Relaxed structures from a DFT study of an ordered monolayer of the phosphonic acid C12H27O3P (R-PO(OH)2 → RPO3* + H2, R = dodecyl) on bare Ni(111)

They can include metastable forms, forms that only their symmetry keeps from distorting, and reference structures, such as a clean host or a free molecule. Many lattices were held, and may come from another functional. Learned potentials proposed many of the starting structures, and made any amorphous part.

A slab (12 C, 25 H, 16 Ni, 3 O and 1 P atoms, net moment 10.9 μB), relaxed in rev-vdW-DF2 with the first 8 atoms held:
57
Lattice="-2.4503 4.244 0 -4.9006 0 0 0 0 42" pbc="T T F"
Ni -4.901 1.415 1
Ni -2.45 1.415 1
Ni -6.126 3.537 1
Ni -3.675 3.537 1
Ni -3.675 0.707 3.001
Ni -1.225 0.707 3.001
Ni -4.901 2.829 3.001
Ni -2.45 2.829 3.001
Ni -0.014 0.023 5.017
Ni -3.658 2.103 5.028
Ni -1.225 2.121 5.039
Ni -4.905 4.243 5.011
Ni -3.643 3.505 6.959
Ni -6.186 3.554 6.975
Ni -4.867 1.432 7.103
Ni -2.372 1.368 7.13
O -4.252 2.608 8.611
O -6.512 3.752 8.891
O -1.918 0.895 9.02
P -5.036 3.784 9.345
H -3.009 2.452 10.991
C -4.957 3.385 11.098
H -5.569 2.468 11.181
C -3.555 3.137 11.665
H -2.982 4.083 11.668
H -5.487 4.18 11.653
H -4.246 1.627 13.044
H -1.721 1.552 13.081
C -3.641 2.555 13.079
C -2.295 2.24 13.73
H -4.205 3.25 13.731
H -6.591 3.165 13.8
H -3.051 0.696 15.043
C -2.444 1.62 15.12
H -0.529 0.612 15.154
C -1.118 1.291 15.801
H -3.026 2.305 15.766
H -5.414 2.214 15.897
H -4.35 3.974 17.078
C -1.295 0.653 17.178
H -6.733 3.885 17.243
H -1.891 1.33 17.822
C -4.882 0.318 17.882
H -4.279 1.241 17.992
H -3.235 2.996 19.139
C -2.637 3.922 19.254
H -5.624 2.914 19.366
H -0.8 0.352 19.882
C -6.239 3.594 19.987
H -3.19 0.275 20.101
H -2.149 2.032 21.239
C -6.466 2.964 21.361
H -4.528 1.979 21.534
H -2.197 3.637 21.968
C -5.171 2.664 22.11
H -4.594 3.587 22.287
H -5.367 2.199 23.089

A slab (12 C, 25 H, 16 Ni, 3 O and 1 P atoms, net moment 10.9 μB), relaxed in rev-vdW-DF2 with the first 8 atoms held:
57
Lattice="-2.4503 4.244 0 -4.9006 0 0 0 0 42" pbc="T T F"
Ni -4.901 1.415 1
Ni -2.45 1.415 1
Ni -6.126 3.537 1
Ni -3.675 3.537 1
Ni -3.675 0.707 3.001
Ni -1.225 0.707 3.001
Ni -4.901 2.829 3.001
Ni -2.45 2.829 3.001
Ni -2.452 0.011 5.009
Ni -0.025 0.001 5.02
Ni -6.102 2.123 5.026
Ni -3.673 2.121 5.039
Ni -6.176 3.537 6.948
Ni -2.407 1.473 7.018
Ni -4.903 1.389 7.109
Ni -3.751 3.511 7.079
O -4.231 0.239 8.614
O -4.421 3.297 8.906
O -2.119 1.609 8.986
P -2.813 0.282 9.338
H -4.997 1.274 10.988
C -3.182 0.101 11.086
H -6.091 3.343 11.154
H -2.227 0.065 11.639
C -4.127 1.16 11.66
H -3.622 2.143 11.671
H -2.621 4.022 13.023
C -4.582 0.772 13.068
H -1.52 1.913 13.082
H -3.694 0.633 13.717
C -5.534 1.764 13.728
H -5.045 2.755 13.803
H -1.581 0.321 15.029
C -1.088 1.31 15.114
H -2.926 2.452 15.178
H -5.1 1.145 15.754
C -2.036 2.281 15.813
H -6.444 3.269 15.913
H -2.973 0.804 17.084
C -2.478 1.79 17.191
H -4.316 2.93 17.297
H -1.584 1.608 17.818
C -3.418 2.748 17.919
H -2.924 3.733 18.028
H -4.347 1.257 19.183
C -3.844 2.238 19.296
H -5.672 3.389 19.442
H -2.943 2.042 19.907
C -4.766 3.193 20.05
H -4.263 4.174 20.161
H -5.693 1.703 21.311
C -5.18 2.676 21.428
H -7.001 3.86 21.621
H -4.273 2.468 22.025
C -6.082 3.643 22.19
H -3.121 0.36 22.369
H -6.382 3.236 23.169

A slab (12 C, 25 H, 16 Ni, 3 O and 1 P atoms, net moment 10.9 μB), relaxed in rev-vdW-DF2 with the first 8 atoms held:
57
Lattice="-2.4503 4.244 0 -4.9006 0 0 0 0 42" pbc="T T F"
Ni -4.901 1.415 1
Ni -2.45 1.415 1
Ni -6.126 3.537 1
Ni -3.675 3.537 1
Ni -3.675 0.707 3.001
Ni -1.225 0.707 3.001
Ni -4.901 2.829 3.001
Ni -2.45 2.829 3.001
Ni -4.887 0.012 5.037
Ni -3.691 2.107 5.002
Ni -4.892 4.23 5.005
Ni -6.132 2.14 5.058
Ni -2.467 1.382 6.961
Ni -3.597 3.464 6.962
Ni -4.95 1.439 7.131
Ni -6.082 3.544 7.129
O -2.932 0.438 8.637
O -3.25 3.292 8.867
O -5.573 1.596 9.028
P -1.508 0.336 9.344
H -3.65 1.378 11.023
C -1.864 0.165 11.097
H -4.796 3.416 11.165
H -0.903 0.1 11.638
C -2.778 1.239 11.688
H -2.251 2.211 11.706
H -6.172 4.098 13.046
C -3.23 0.846 13.095
H -5.067 1.986 13.103
H -2.344 0.705 13.744
C -4.185 1.835 13.754
H -3.697 2.826 13.834
H -0.238 0.39 15.047
C -4.649 1.38 15.136
H -1.587 2.519 15.165
H -3.767 1.219 15.786
C -5.607 2.353 15.816
H -5.117 3.341 15.917
H -1.666 0.887 17.083
C -1.174 1.874 17.189
H -3.012 3.014 17.244
H -5.193 1.699 17.836
C -2.128 2.838 17.887
H -6.536 3.824 17.997
H -3.081 1.359 19.143
C -2.584 2.342 19.258
H -4.42 3.487 19.348
H -1.698 2.156 19.893
C -3.528 3.302 19.978
H -0.581 0.042 20.09
H -4.484 1.826 21.233
C -3.97 2.798 21.352
H -5.793 3.985 21.501
H -3.075 2.593 21.967
C -4.883 3.775 22.086
H -1.923 0.493 22.259
H -5.196 3.382 23.066

A slab (12 C, 25 H, 20 Ni, 3 O and 1 P atoms, net moment 13.3 μB), relaxed in rev-vdW-DF2 with the first 10 atoms held:
61
Lattice="-6.1257 2.122 0 0 -4.244 0 0 0 42" pbc="T T F"
Ni -2.45 -2.829 1
Ni 0 -2.829 1
Ni -3.675 -0.707 1
Ni -1.225 -0.707 1
Ni -4.901 1.415 1
Ni -1.225 -3.537 3.001
Ni -4.901 -1.415 3.001
Ni -2.45 -1.415 3.001
Ni 0 -1.415 3.001
Ni -3.675 0.707 3.001
Ni -6.12 -2.115 5.032
Ni -3.682 -2.122 5.013
Ni -1.217 -2.127 5.018
Ni -4.906 -0.002 5.037
Ni -2.449 -0.001 4.995
Ni -2.445 -2.829 6.982
Ni -3.63 -0.704 6.999
Ni -1.228 -0.704 6.984
Ni -4.905 1.395 7.025
Ni -0.046 -2.828 7.105
O -3.459 -0.742 8.88
O -4.792 1.402 8.909
O -0.019 -2.875 9.026
P -4.779 -1.387 9.428
H -2.986 -2.916 10.978
C -4.57 -1.447 11.215
H -2.412 -1.267 11.181
C -3.168 -1.985 11.548
H -5.367 -2.099 11.617
H -4.729 -0.436 11.629
H -1.358 -3.666 12.74
C -2.959 -2.247 13.036
H -0.812 -2.003 12.985
C -1.549 -2.753 13.338
H -3.701 1.256 13.395
H -3.153 -1.321 13.614
H -5.818 1.914 14.507
C -1.308 -3.049 14.816
H -5.287 -0.665 14.776
C -6.022 -1.424 15.112
H -2.042 0.439 15.162
H -1.51 -2.138 15.413
H -4.163 1.11 16.287
C -5.789 -1.738 16.588
H -3.643 -1.468 16.571
C -4.378 -2.232 16.895
H -0.397 -0.379 16.919
H -6.001 -0.835 17.193
H -2.528 0.301 18.094
C -4.162 -2.551 18.373
H -2.015 -2.277 18.385
C -2.753 -3.042 18.698
H -4.896 0.926 18.69
H -4.384 -1.651 18.978
H -0.894 -0.509 19.917
H -0.392 -3.08 20.243
C -2.554 0.881 20.179
H -3.291 0.114 20.485
C -1.141 0.395 20.497
H -2.784 -2.463 20.78
H -1.022 0.151 21.565

A slab (12 C, 25 H, 20 Ni, 3 O and 1 P atoms, net moment 13.2 μB), relaxed in rev-vdW-DF2 with the first 10 atoms held:
61
Lattice="-6.1257 2.122 0 0 -4.244 0 0 0 42" pbc="T T F"
Ni -2.45 -2.829 1
Ni 0 -2.829 1
Ni -3.675 -0.707 1
Ni -1.225 -0.707 1
Ni -4.901 1.415 1
Ni -1.225 -3.537 3.001
Ni -4.901 -1.415 3.001
Ni -2.45 -1.415 3.001
Ni 0 -1.415 3.001
Ni -3.675 0.707 3.001
Ni -3.667 -2.094 5.022
Ni -4.902 -0.001 5.035
Ni -2.479 -0.001 5.043
Ni -0.017 0.003 4.975
Ni -1.224 -2.141 5.051
Ni -4.953 1.429 6.911
Ni -2.402 -2.809 7.049
Ni -1.212 -0.72 6.966
Ni -0.016 -2.822 7.082
Ni -3.638 -0.658 7.241
O -4.816 -1.675 8.497
O -3.118 0.706 8.679
P -4.171 -2.708 9.59
H -2.506 -1.086 10.094
O -5.219 0.696 10.219
C -3.12 -1.768 10.706
H -1.574 -3.273 10.899
H -3.798 -1.148 11.318
C -2.211 -2.66 11.563
H -0.769 -1.09 11.845
H -2.819 0.887 12.167
C -1.305 -1.824 12.467
H -5.85 -1.163 12.476
C -0.276 -2.67 13.213
H -1.918 -1.253 13.19
H -4.873 0.967 13.322
H -0.788 -3.385 13.884
C -5.406 0.288 14.014
H -3.864 -1.225 14.099
H -5.954 0.945 14.716
C -4.395 -0.548 14.795
H -2.822 0.936 14.859
H -4.932 -1.211 15.499
C -3.377 0.29 15.567
H -1.851 -1.237 15.705
H -3.913 0.982 16.243
H -0.809 -3.31 16.439
C -2.386 -0.542 16.379
H -2.942 -1.184 17.088
C -1.372 0.3 17.15
H -5.974 0.895 17.317
H -1.909 -3.242 17.815
H -4.971 -1.143 18.033
C -0.389 -0.526 17.98
C -5.506 -1.795 18.747
H -0.953 -1.158 18.692
H -3.922 0.953 18.903
H -6.05 -1.111 19.423
C -4.49 -2.605 19.553
H -3.766 -1.947 20.061
H -4.987 1.027 20.323

A slab (12 C, 25 H, 20 Ni, 3 O and 1 P atoms, net moment 13.4 μB), relaxed in rev-vdW-DF2 with the first 10 atoms held:
61
Lattice="-6.1257 2.122 0 0 -4.244 0 0 0 42" pbc="T T F"
Ni -2.45 -2.829 1
Ni 0 -2.829 1
Ni -3.675 -0.707 1
Ni -1.225 -0.707 1
Ni -4.901 1.415 1
Ni -1.225 -3.537 3.001
Ni -4.901 -1.415 3.001
Ni -2.45 -1.415 3.001
Ni 0 -1.415 3.001
Ni -3.675 0.707 3.001
Ni -6.119 -2.115 5.04
Ni -3.683 -2.122 5.018
Ni -1.216 -2.128 5.025
Ni -4.907 -0.002 5.045
Ni -2.45 -0.001 4.998
Ni -2.444 -2.831 6.99
Ni -3.63 -0.706 7.006
Ni -1.226 -0.705 6.99
Ni -4.903 1.394 7.039
Ni -0.043 -2.829 7.126
O -3.427 -0.746 8.886
O -4.76 1.398 8.925
O -6.111 -0.757 9.048
P -4.744 -1.39 9.443
H -2.951 -2.92 11.024
C -4.529 -1.44 11.233
H -2.371 -1.269 11.198
H -5.328 -2.086 11.64
C -3.129 -1.978 11.577
H -4.687 -0.425 11.638
H -1.331 -3.651 12.801
H -0.77 -1.989 13.02
C -2.92 -2.212 13.071
H -3.669 -2.94 13.445
C -1.515 -2.726 13.383
H -3.105 -1.274 13.631
H -5.805 1.935 14.585
H -5.252 -0.646 14.821
C -1.277 -2.999 14.867
C -5.996 -1.389 15.172
H -2.02 0.506 15.228
H -1.465 -2.075 15.448
H -4.159 1.144 16.385
H -3.616 -1.436 16.638
C -5.767 -1.676 16.655
C -4.362 -2.184 16.974
H -0.385 -0.299 17.001
H -5.966 -0.757 17.241
H -2.54 0.348 18.218
C -4.157 -2.477 18.46
H -2.006 -2.233 18.487
C -2.758 -2.983 18.806
H -4.905 1.019 18.789
H -4.369 -1.561 19.046
H -0.934 -0.46 20.074
C -2.576 -3.284 20.294
H -0.41 -3.034 20.381
C -1.175 -3.787 20.637
H -3.328 0.21 20.604
H -2.799 -2.372 20.879
H -1.074 0.229 21.71

A slab (12 C, 25 H, 24 Ni, 3 O and 1 P atoms, net moment 15.9 μB), relaxed in rev-vdW-DF2 with the first 12 atoms held:
65
Lattice="-1.2251 6.366 0 -4.9006 0 0 0 0 42" pbc="T T F"
Ni -4.901 1.415 1
Ni -2.45 1.415 1
Ni -3.675 3.537 1
Ni -1.225 3.537 1
Ni -4.901 5.659 1
Ni -2.45 5.659 1
Ni -3.675 0.707 3.001
Ni -1.225 0.707 3.001
Ni -4.901 2.829 3.001
Ni -2.45 2.829 3.001
Ni -3.675 4.951 3.001
Ni -1.225 4.951 3.001
Ni -3.682 2.127 5.003
Ni -1.229 2.136 5.013
Ni -2.425 4.24 5.025
Ni -4.895 4.253 5.036
Ni -3.686 6.354 5.023
Ni -1.253 6.358 5.033
Ni -4.917 1.414 6.985
Ni -2.436 1.407 6.967
Ni -3.599 3.484 6.976
Ni -1.148 3.496 7.122
Ni -2.49 5.648 7.099
Ni -4.967 5.753 7.052
O -3.166 4.493 8.598
O -5.465 3.411 8.993
O -5.158 5.986 9.053
P -4.558 4.606 9.386
H -2.79 2.757 10.443
C -4.057 4.393 11.101
H -4.266 2.235 11.265
C -3.457 2.987 11.294
H -3.304 5.177 11.299
H -1.505 1.183 11.838
H -4.915 4.576 11.77
C -2.648 2.857 12.582
H -1.826 3.597 12.57
H -2.891 0.724 12.841
C -2.064 1.457 12.756
H -1.285 5.974 13.254
H -3.272 3.112 13.461
H -5.204 2.046 13.862
C -1.144 1.334 13.968
C -1.819 6.292 14.173
H -2.659 5.581 14.295
H -4.718 4.423 14.692
H -1.689 1.648 14.88
H -3.704 0.511 15.236
C -5.779 6.181 15.371
C -5.249 4.768 15.601
H -1.2 4.072 15.733
H -3.269 2.888 16.155
H -0.18 0.16 16.283
H -3.456 5.35 16.663
C -4.314 4.665 16.805
C -3.8 3.25 17.058
H -4.659 2.566 17.196
H -1.845 1.333 17.621
H -4.842 5.03 17.708
H -2.009 3.825 18.122
C -2.87 3.146 18.267
C -2.374 1.721 18.507
H -3.215 1.038 18.71
H -3.4 3.514 19.165
H -1.681 1.666 19.362

A slab (12 C, 25 H, 24 Ni, 3 O and 1 P atoms, net moment 15.9 μB), relaxed in rev-vdW-DF2 with the first 12 atoms held:
65
Lattice="-1.2251 6.366 0 -4.9006 0 0 0 0 42" pbc="T T F"
Ni -4.901 1.415 1
Ni -2.45 1.415 1
Ni -3.675 3.537 1
Ni -1.225 3.537 1
Ni -4.901 5.659 1
Ni -2.45 5.659 1
Ni -3.675 0.707 3.001
Ni -1.225 0.707 3.001
Ni -4.901 2.829 3.001
Ni -2.45 2.829 3.001
Ni -3.675 4.951 3.001
Ni -1.225 4.951 3.001
Ni -3.675 2.112 5.018
Ni -4.897 4.239 5.013
Ni -2.436 4.233 5.045
Ni -3.669 6.362 4.988
Ni -1.244 6.365 5
Ni -1.209 2.129 5.084
Ni -4.914 5.658 6.92
Ni -2.436 1.427 7
Ni -3.674 3.505 6.992
Ni -2.538 5.636 7.047
Ni -4.905 1.378 7.103
Ni -1.195 3.512 7.152
O -4.073 0.303 8.611
O -5.559 4.084 8.938
O -2.682 5.66 9.041
P -1.186 5.492 9.362
H -3.947 1.392 11.088
H -1.509 1.515 11.061
C -5.678 5.65 11.103
H -4.648 5.25 11.157
H -1.433 4.947 11.642
C -4.51 0.683 11.721
C -1.007 1.233 12.006
H -2.807 3.38 12.442
H -1.626 0.441 12.47
H -5.18 3.206 12.489
H -3.963 0.627 12.68
C -0.923 2.435 12.951
C -2.259 3.055 13.349
H -2.896 2.284 13.821
H -3.998 5.169 13.839
H -5.293 2.124 13.873
H -1.469 5.013 13.855
C -2.107 4.233 14.312
C -3.433 4.857 14.74
H -1.437 0.466 15.162
H -1.557 3.897 15.213
H -4.058 4.089 15.233
H -3.952 0.601 15.25
C -3.264 6.056 15.672
C -3.36 0.298 16.135
H -2.571 2.27 16.555
H -5.085 2.417 16.599
H -2.671 5.751 16.556
H -5.186 5.89 16.649
C -3.187 1.502 17.061
C -4.509 2.129 17.499
H -3.733 4.127 17.906
H -2.613 1.197 17.958
H -5.12 1.366 18.015
C -4.33 3.345 18.405
H -5.299 3.79 18.684
H -3.806 3.073 19.336

A slab (12 C, 25 H, 24 Ni, 3 O and 1 P atoms, net moment 15.8 μB), relaxed in rev-vdW-DF2 with the first 12 atoms held:
65
Lattice="-1.2251 6.366 0 -4.9006 0 0 0 0 42" pbc="T T F"
Ni -4.901 1.415 1
Ni -2.45 1.415 1
Ni -3.675 3.537 1
Ni -1.225 3.537 1
Ni -4.901 5.659 1
Ni -2.45 5.659 1
Ni -3.675 0.707 3.001
Ni -1.225 0.707 3.001
Ni -4.901 2.829 3.001
Ni -2.45 2.829 3.001
Ni -3.675 4.951 3.001
Ni -1.225 4.951 3.001
Ni -4.891 0 5.029
Ni -3.698 2.101 5.044
Ni -4.915 4.241 5.025
Ni -2.458 4.221 4.989
Ni -3.669 6.361 4.999
Ni -1.218 2.125 5.083
Ni -2.474 5.626 6.936
Ni -2.48 1.407 7.003
Ni -3.724 3.483 6.985
Ni -4.835 5.659 7.034
Ni -1.27 3.529 7.105
Ni -4.95 1.404 7.208
O -1.977 4.685 8.596
O -4.572 5.625 9.013
O -0.451 0.868 9.051
P -1.155 5.811 9.391
H -1.636 3.326 10.657
C -1.494 5.442 11.121
H -2.562 5.693 11.253
H -5.056 3.768 11.51
C -1.243 3.965 11.467
H -5.813 6.131 11.759
H -2.203 1.508 12.176
H -2.984 3.839 12.735
C -1.914 3.557 12.781
H -0.746 1.767 13.146
C -1.812 2.057 13.056
H -1.487 4.129 13.627
H -4.108 5.935 13.68
H -3.628 1.917 14.224
C -2.566 1.615 14.31
C -2.488 0.11 14.563
H -2.652 6.173 14.652
H -2.171 2.157 15.191
H -4.746 3.97 15.208
H -5.54 6.314 15.711
C -4.474 6.031 15.811
C -4.372 4.531 16.086
H -3.305 4.248 16.189
H -2.871 0.224 16.689
H -0.53 2.032 16.731
H -1.299 4.386 17.234
C -5.136 4.091 17.334
C -5.054 2.591 17.609
H -3.993 2.296 17.718
H -4.752 4.645 18.213
H -1.182 0.067 18.289
H -1.993 2.44 18.732
C -0.93 2.161 18.855
C -0.818 0.664 19.141
H -4.669 0.374 19.318
H -0.565 2.736 19.726
H -1.401 0.373 20.029
